Computed values

## LuAl3Se6 (P-31c, No. 163)
DFT-r2SCAN results
magnetic moment per atom: 0.00 μ_B/atom

## Tl2Ag2HfSe4 (P4_2/mcm, No. 132)
DFT-HSE06 results
computed smallest direct band-gap energy Eg,dir: 2.54 eV

## Zr5Sn3B (P6_3/mcm, No. 193)
DFT-r2SCAN results
magnetic moment per atom: 0.00 μ_B/atom

## KBeMnF6 (C2/c)
DFT-HSE06 results
computed smallest direct band-gap energy Eg,dir: 4.79 eV
density ρ: 2.83 g/cc

## NaFeSe2 (I-42d, No. 122)
r2SCAN+rVV10 results
maximum magnetic moment on an individual atom: 3.47 μ_B
magnetisation μ0M: 0.00 T
min(E_non-FM) − EFM: -456 meV per magnetic atom

## Rb2LiAlF6 (Fm-3m, No. 225)
DFT-HSE06 results
computed smallest direct band-gap energy Eg,dir: 10.14 eV

## GeOsS (Pmn2_1, No. 31)
DFT-HSE06 results
computed smallest direct band-gap energy Eg,dir: 1.75 eV

## Sr(H2PO2)2 (C2/c)
r2SCAN+rVV10 results
magnetic moment per atom: 0.00 μ_B/atom

## ThRu3B2 (P6/mmm), (10-10) surface
DFT-r2SCAN results
surface energy per unit area: 2.31 J m⁻²

## AlB2-type VB2 (P6/mmm)
DFT-r2SCAN results
enthalpy of formation: -0.77 eV atom⁻¹
experiment: formation enthalpy = -203.8 kJ/mol (298.15 K)

## CoZrAs2O6 (I-42d, No. 122)
r2SCAN+U results
computed band gap Eg: 3.30 eV

## Pb2HfGeO6 (Fm-3m)
DFT-r2SCAN results
enthalpy of formation: -2.15 eV atom⁻¹

## orthorhombic perovskite potassium calcium fluoride
DFT-r2SCAN results
enthalpy of formation: -3.72 eV atom⁻¹

## MnPb8O (P3m1, No. 156)
DFT-r2SCAN results
maximum magnetic moment on an individual atom: 3.85 μ_B
magnetisation μ0M: 0.00 T
magnitude of the spin polarization at the Fermi level: 0.0 %
min(E_non-FM) − EFM: -107 meV per magnetic atom

## KCaO6(O2) (I-4c2, No. 120), compare: mixture
PBEsol against the same mixture results
E(compound) − E(competing-phase mixture) in PBEsol: 68 meV/atom

## Ni5MnO6 (P-3m1)
r2SCAN+U results
volume per atom: 9.4 Å^3/atom

## BaNi2Si2 (Cmcm)
r2SCAN+rVV10 results
density ρ: 5.31 g/cc
energy relative to the most stable decomposition products: -29 meV/atom
cohesive energy of the solid: 4.93 eV atom⁻¹
D(EF): 0.31 per eV per atom

## Cu2MoI2Cl3 (Amm2, No. 38)
r2SCAN+rVV10 results
density ρ: 4.70 g/cc
energy relative to the most stable decomposition products: 33 meV/atom
cohesive energy of the solid: 3.33 eV atom⁻¹

## LiBa2O2Br (I4/mmm, No. 139)
r2SCAN+rVV10 results
volume per atom: 22.2 Å^3/atom

## Ba3CuPdO5 (Imma, No. 74)
DFT-r2SCAN results
maximum magnetic moment on an individual atom: 0.48 μ_B
magnetisation μ0M: 0.00 T
min(E_non-FM) − EFM: -71 meV per magnetic atom

## YHS (P63/mmc)
DFT-PBE results
volume per atom: 15.2 Å^3/atom

## Rb5Co3O8 (Cc, No. 9)
r2SCAN+U results
volume per atom: 18.6 Å^3/atom

## HfCr2B2 (I4/mmm, No. 139)
DFT-r2SCAN results
volume per atom: 10.7 Å^3/atom

## SrYb2I6 (P-62m, No. 189)
DFT-HSE06 results
computed band gap Eg: 3.23 eV